First-principles data

Formula; Symmetry; Functional; Result
triclinic C5H15Cl2NPW; P-1; r²SCAN+rVV10; "hole mass (at 4° from a) 3.5 m_e; hole mass (at 9° from b) 20 m_e"
monoclinic LiBaNpO5; C2/c; r²SCAN; "hole mass (at 3° from the normal to the bc plane) 1.2 m_e; hole mass (along b) 2.4 m_e; hole mass (at 3° from c) 5.7 m_e"
tetragonal NaZnCrO4; I-4; r²SCAN+U; "hole mass (in the ab plane) 2.5 m_e; hole mass (along c) 20 m_e"
monoclinic SrPd4P6; C2/c; r²SCAN; "hole mass (along b) 0.33 m_e; hole mass (at 8° from a) 0.38 m_e; hole mass (at 8° from the normal to the ab plane) 0.80 m_e"
monoclinic AgSnBr3; P21/m; r²SCAN+rVV10; "hole mass (along b) 1.2 m_e; hole mass (at 19° from the normal to the bc plane) 2.2 m_e; hole mass (at 19° from c) 3.8 m_e"
orthorhombic Fr2NiSe2; Immm; r²SCAN+rVV10; "hole mass (along b) 1.2 m_e; hole mass (along a) 1.7 m_e; hole mass (along c) 2.1 m_e"
tetragonal Y2MoO6; P42/mnm; r²SCAN; "hole mass (in the ab plane) 2.5 m_e; hole mass (along c) 2.3 m_e"
monoclinic C4H8CdO6; P21/c; r²SCAN+rVV10; "hole mass (at 19° from [101]) 1.8 m_e; hole mass (along b) 4.3 m_e; hole mass (at 17° from [10−1]) 24 m_e"